formula	symmetry	system	functional	result
InAl3P3As	Pmm2, orthorhombic	+1.5% biaxial strain in the (001) plane, other dimensions held	r²SCAN	E_strained − E_unstrained 5.566 meV/atom; mean in-plane normal stress in the tension-positive convention 2.581 GPa
PdAlTe4	C2/m	-2.4% biaxial strain in the (001) plane, other dimensions held	PET-OMAD-S (machine-learned potential)	E_strained − E_unstrained 13.24 meV/atom; mean in-plane normal stress in the tension-positive convention -3.793 GPa
bct Si	I4/mmm, tetragonal	+1.5% uniaxial strain along [001]	WC	E_strained − E_unstrained 2.374 meV/atom; uniaxial stress σ (positive in tension) 2.354 GPa
CaWO4	P2/c, monoclinic	+1.6% biaxial strain in the (100) plane, other dimensions held	PET-MAD-S 1.6 (machine-learned potential)	E_strained − E_unstrained 4.549 meV/atom; mean in-plane normal stress in the tension-positive convention 3.503 GPa
α-SeO2	-	+2.25% shear strain between [110] and [001]	rVV10	E_strained − E_unstrained 0.070 meV/atom; τ 0.076 GPa
Cd5STe4	I-4, tetragonal	+1.12% shear strain between [001] and [110]	r²SCAN	E_strained − E_unstrained 0.269 meV/atom; τ 0.233 GPa
TeSe2	C2/m, monoclinic	-1% uniaxial strain along [001]	r²SCAN+D4	E_strained − E_unstrained 0.257 meV/atom; uniaxial stress σ (positive in tension) -0.334 GPa
MgZnTe2	P-4m2, tetragonal	-1.2% uniaxial strain along [001]	LDA	E_strained − E_unstrained 0.441 meV/atom; uniaxial stress σ (positive in tension) -0.372 GPa
zinc-blende MgSe	F-43m, cubic	+2.25% biaxial strain in the (111) plane, other dimensions held	PBEsol+D3	E_strained − E_unstrained 9.169 meV/atom; mean in-plane normal stress in the tension-positive convention 2.384 GPa
wurtzite AlN	P6_3mc, hexagonal	+1% uniaxial strain along [0001], other dimensions held	PBEsol+D3(BJ)	E_strained − E_unstrained 0.942 meV/atom; uniaxial stress σ (positive in tension) 3.582 GPa
α-Ga2O3	R-3c, rhombohedral	+1% biaxial strain in the (10-10) plane	r²SCAN	E_strained − E_unstrained 2.202 meV/atom; mean in-plane normal stress in the tension-positive convention 3.802 GPa
scheelite-type LuVO4	I4_1/a, tetragonal	+2.4% biaxial strain in the (110) plane, other dimensions held	SevenNet-0 (machine-learned potential)	E_strained − E_unstrained 12.75 meV/atom; mean in-plane normal stress in the tension-positive convention 6.950 GPa